{"compound": "Sc₂InAlO₆", "space_group": "P6̄m2", "system": "on the lattice of Sc2GaAlO6", "method": "mBJ", "remark": "doubtful", "hole mass (harmonic mean over directions) [m_e]": 1.892}
{"compound": "Ga₃AlAs₂Bi₂", "space_group": "P3m1", "method": "PET-MAD-S 1.6 (machine-learned potential)", "lowest optical phonon at the zone centre (negative if imaginary) [cm⁻¹]": 32.53}
{"compound": "In₂B₂N₃As", "space_group": "Cm", "system": "at 5 GPa", "method": "PBE", "volume [Å³/atom]": 12.5}
{"compound": "InI₃", "system": "two-dimensional structure", "method": "PBEsol", "lowest optical phonon at the zone centre (negative if imaginary) [cm⁻¹]": 38.17}
{"compound": "anatase IrO2", "space_group": "I41/amd", "method": "r2SCAN+rVV10", "density of states within about 0.2 eV of the Fermi level [states/eV per atom]": 0.581}
{"compound": "TaSi₄C₅", "space_group": "R3m", "method": "GFN1-xTB (tight binding)", "volume [Å³/atom]": 11.8}
{"compound": "NiSi3P4", "space_group": "I-42m", "system": "+1.5% biaxial strain in the (110) plane", "method": "PBEsol", "lattice constant a [Å]": 5.178, "lattice constant c [Å]": 10.51, "density [g/cm³]": 3.146, "mean distance to the nearest neighbour [Å]": 2.202, "shortest distance from P to its first shell of neighbours [Å]": 2.154, "longest distance from P to its first shell of neighbours [Å]": 2.305, "measured": "unstrained NiSi3P4 (I-42m): a = 5.16, c = 10.35 Å"}
{"compound": "Sn₃Bi₂", "space_group": "Pn3̄m", "system": "on the lattice of Hg3Bi2", "method": "optB88-vdW", "remark": "doubtful", "density of states within about 0.2 eV of the Fermi level [states/eV per atom]": 0.324}
{"compound": "TiNbCl6", "space_group": "Fm-3m", "method": "RPBE", "volume [Å³/atom]": 28.7}
{"compound": "cubic SrSnO₃", "method": "r2SCAN", "computed band gap [eV]": 2.15, "measured": "SrSnO3 (perovskite, Pnma): optical gap 4.06 eV"}
{"compound": "Ni₄Al₃Sn", "space_group": "Im3̄m", "method": "PBEsol", "remark": "without LO-TO splitting", "highest zone-center phonon [cm-1]": 318}
{"compound": "SiSn", "space_group": "P63mc", "method": "HSE06", "computed band gap [eV]": 0.78}